* the reaction (EtCp)* → cyclo[C(CHCH3)CHCHCHCH]* + H* on Ru(0001): harmonic transition-state theory on optB88-vdW//rev-vdW-DF2 (remark: the same calculation in rev-vdW-DF2 missed its lab check on barriers) log10 of the rate constant of the forward reaction in s⁻¹ at 200 °C 11.4, log10 of the rate constant of the forward reaction in s⁻¹ at 300 °C 11.7, log10 of the rate constant of the forward reaction in s⁻¹ at 400 °C 11.9, log10 of the backward rate constant in site⁻¹ s⁻¹ at 300 °C and unit coverages 6.2